Simulation summary

compound & symmetry & system & theory & result \\
\hline
Ga3AlP3As & Cm & -3% uniaxial strain along [010] & DFT-PBEsol & unit-cell edge length a 12.94 angstrom; unit cell dimension b 3.774 angstrom; lattice parameter c 6.796 angstrom; ρ$_{calc}$ 4.099 g/cm3; average nearest-neighbor distance 2.353 angstrom; shortest Ga–neighbor distance in the first coordination shell 2.339 angstrom \\
Ta$_2$Li$_{16}$N$_8$O & #148 & (0001) biaxial strain, ε = +1.5% & DFT-PBE & unit-cell edge length a 6.070 angstrom; lattice parameter c 25.18 angstrom; ρ$_{calc}$ 3.727 g/cm3; average nearest-neighbor distance 2.022 angstrom; shortest O–neighbor distance in the first coordination shell 1.936 angstrom; longest O bond length in the first coordination shell 2.068 angstrom \\
Cu$_2$Cr$_6$CN & #225 & - & DFT-PBEsol & unit-cell edge length a 7.516 angstrom; ρ$_{calc}$ 7.276 g/cm3; average nearest-neighbor distance 2.029 angstrom; shortest Cr–neighbor distance in the first coordination shell 1.870 angstrom; longest Cr bond length in the first coordination shell 1.888 angstrom \\
ordered IrNiSi$_{0.5}$Ge$_{1.5}$ & #6 & - & DFT-PBEsol & unit-cell edge length a 5.418 angstrom; unit cell dimension b 3.465 angstrom; lattice parameter c 5.952 angstrom; ρ$_{calc}$ 11.11 g/cm3; average nearest-neighbor distance 2.370 angstrom; β (conventional cell) 90.24 degrees \\